DFT results

CoCl2, sheet, +2.4% biaxial strain in its plane / hybrid DFT (HSE06) / ionization potential: 8.36 eV
Sb2SeTe2, 2D sheet, +1.5% uniaxial strain along a shortest lattice vector, other dimensions held / DFT (r2SCAN) (remark: doubtful) / ionization potential: 5.14 eV
BiAs3Se3Te3, sheet / DFT (r2SCAN) (remark: doubtful) / ionization potential: 5.33 eV
Hf3TiSSe7, sheet, +2% biaxial strain in its plane / DFT (LDA) / ionization potential: 5.78 eV
MoSe2, sheet / rVV10 / ionization potential: 5.45 eV
CrCl3, 2D sheet, +3% biaxial strain in its plane / hybrid DFT (HSE06) / ionization potential: 8.51 eV
ZrSe3, 2D sheet / DFT (r2SCAN) / ionization potential: 5.50 eV
CdBr2, 2D sheet, on the lattice of CdCl2 / DFT (PBEsol) / ionization potential: 6.89 eV
ordered Hf0.5Zr0.5S2, 2D sheet, +2% biaxial strain in its plane / hybrid DFT (HSE06) / ionization potential: 7.13 eV
InTe, 2D sheet, on the lattice of InSe / PBE0@PBE / ionization potential: 5.76 eV
BN, 2D sheet / SCAN / ionization potential: 6.05 eV
ordered Hf0.5Zr0.5NBr, 2D sheet, +6% uniaxial strain in its plane, at right angles to a shortest lattice vector / DFT (PBEsol) / ionization potential: 6.31 eV
NbMo2ReS8, sheet, +3% biaxial strain in its plane / DFT (PBE) / ionization potential: 5.39 eV
ordered Hf0.5Zr0.5Se2, 2D sheet, +2.4% uniaxial strain in its plane, at right angles to a shortest lattice vector, other dimensions held / DFT (PBEsol) / ionization potential: 5.55 eV
ZrSe2, 2D sheet / DFT (PBEsol) / ionization potential: 5.53 eV
ZrSn3S7Se, 2D sheet / HSE03 / ionization potential: 7.02 eV